Calculated properties

With r2SCAN meta-GGA, we obtain for interstitial H in amorphous InGaZnO4 (cooled at 270 K/ps) (168-atom sample no. 8) (remark: a learned potential made the glass; the activation energy is too high, to judge by measurements) an Em (long-range, from the deepest site), q = +1 of 1.14 eV.